Sn2GeSeTe2 [P3m1], +3% [1-100]/[0001] shear strain / PBE0@PBE / theoretical energy band gap: 1.00 eV